Computed values

When the trigonal GaO$_{3}$Si (11$\bar{2}$0) surface (P$\bar{3}$1m) (slab thickness = 4.7 Å) is calculated with DFT (PBEsol) (remark: doubtful: the cells may differ in a second way, such as a distortion that only some of them made, so their differences needn't come from the stated change), the specific surface energy is 1.05 J/m^2.

We ran r2SCAN meta-GGA on WSO2 (Cmmm) and found that its formation energy is -1.30 eV/atom.

We ran optB86b-vdW on neutral Pd on the Ca site (Pd$_{\mathrm{Ca}}$) in orthorhombic CaO$_{3}$Pd (Cmcm) (30 atoms per supercell, pure elements as reference) (remark: doubtful: it includes the strain energy of another functional's geometry) and found that its defect formation energy is 7.13 eV.

We ran HSEsol on a Se atom occupying a S lattice site (Se$_{\mathrm{S}}$) in rhombohedral InSTi$_{2}$ (R3m) (substitution level 1/7) and found that its D(E) averaged from about 0.4 eV below to about 0.4 eV above E$_{F}$ is 0.515 states/eV per atom.

When the tetragonal Br$_{2}$Cl$_{4}$PtTl$_{2}$ (101) surface (I4/mmm) (slab thickness = 22.8 Å) is calculated with HSE06 hybrid DFT, the theoretical direct gap E$_{g}$,dir is 2.720 eV.

We ran r2SCAN meta-GGA on the tetragonal GeLi$_{2}$PbSe$_{4}$ (100) surface (I$\bar{4}$2m) (slab thickness = 3.4 Å) and found that its theoretical direct gap E$_{g}$,dir is 2.180 eV.

We ran r2SCAN meta-GGA on a neutral Te vacancy in ScTe (P4/nmm) (32-atom cell) and found that its D(E) averaged from about 0.4 eV below to about 0.4 eV above E$_{F}$ is 0.662 states/eV per atom.

When the (001) surface of MoSn2O6 (P42/mnm) (14.6 Å film) is calculated with HISS, the largest on-site spin moment is 1.299 μ_B.

When a sheet of monoclinic CrSe$_{6}$Ta$_{2}$ (C2/m) (number of layers: 1) is calculated with rVV10, the net spin moment is 0.28 Bohr magnetons per atom.

When trigonal Ge$_{2}$Si (P$\bar{3}$m1) is calculated with HSE06 hybrid DFT, the mean atomic volume is 21.9 Å³ per atom.

We ran r2SCAN meta-GGA on the trigonal CoO$_{6}$SeSr (11$\bar{2}$0) surface (P312) (slab thickness = 9.7 Å) and found that its mean nearest-neighbour distance is 1.826 Å, its film thickness measured between the outermost atomic centers is 9.317 Å and its shortest interatomic distance d$_{min}$ is 1.632 Å.

We ran r2SCAN meta-GGA on a (010) film of AgCa$_{6}$Pt$_{5}$ (approximately 7 Å thick, {110} in cubic notation, with strontium replacing the outermost calcium) (remark: doubtful) and found that its electron work function is 2.40 eV.